DFT results

MgZnO2 (space group Pmn21), (100) surface, 6.6 Å film | DFT-PBE | EA 3.59 eV
(0 1 0)-oriented Hg2ZnTe3 surface (space group #44), 13.8 Å thick film | hybrid DFT (HSE06) | EA 4.12 eV
KH (space group Fm-3m), (110) surface, 11.9 Å film | DFT-PBEsol | EA 0.81 eV
InGaSe2, sheet | PBE+D3(BJ) (remark: doubtful) | EA 4.34 eV
(1 0 0)-oriented Cs2PdI6 surface (space group #139), 17.7 Å thick film | DFT (LDA) | EA 5.59 eV
(11-20)-oriented Hg2AsI surface (space group #160), 4.5 Å thick film | DFT-PBE | EA 2.94 eV
Tl2O (space group #166), sheet, 3 ML | DFT (LDA) | EA 4.32 eV
(0 1 0)-oriented GeSiO4 surface (space group #65), 9.2 Å thick film | HSE06@PBE | EA 5.12 eV
(1 0 0)-oriented Cd3SSeTe surface (space group #44), 6.6 Å thick film | DFT-PBE | EA 4.15 eV
paraguanajuatite (Bi2Se3), sheet, 3 ML | PBE+D3(BJ) | EA 5.10 eV
(11-20)-oriented InAlPAs surface (space group #160), 4.1 Å thick film | HSE06@PBE | EA 3.38 eV
Mo2S3Te (space group #8), sheet, layer number N = 1 | HSE06@PBE | EA 3.57 eV
hexagonal diamond (C), (0001) facet, H-passivated thin film, t = 6.2 Å | PBE+D3(BJ) | EA 0.98 eV
(11-20)-oriented CuPt-type Ga2AsSb surface, 6.3 Å thick film | DFT-PBE | EA 4.44 eV
delta-GaSe (space group #186), sheet, 2 ML | PBE+D3(BJ) | EA 3.98 eV; vs experimental value: GaSe (phase not stated): electron affinity 3.35 eV
(10-10)-oriented 2H-SiC surface (space group #186), H-passivated thin film, t = 8.0 Å | DFT (r2SCAN) | EA 1.78 eV
(1 0 0)-oriented In2GaP2As surface (space group #44), 4.2 Å thick film | DFT (LDA) | EA 3.70 eV
TiSe2, sheet | DFT (r2SCAN) | EA 5.60 eV
fluorite SrF2 (space group Fm-3m), (110) surface, 10.0 Å film | HSE06@PBE | EA 0.74 eV
(0 1 0)-oriented SnS surface (space group #62), 8.0 Å thick film | DFT (LDA) | EA 4.30 eV; vs experimental value: SnS (Pnma): electron affinity 3.65 eV (single crystal, 300 K, XPS and IPES)
InGaS2 (space group R3m), sheet, 1 layer | DFT (LDA) (remark: doubtful) | EA 4.88 eV
(11-20)-oriented KMgNiO6I surface (space group #149), 10.4 Å thick film | DFT-PBEsol | EA 5.13 eV
Al2CS (space group P3m1), (11-20) surface, 3.4 Å film | DFT-PBE | EA 3.41 eV
(10-10)-oriented α-NaS surface, 17.7 Å thick film | DFT-PBE | EA 3.45 eV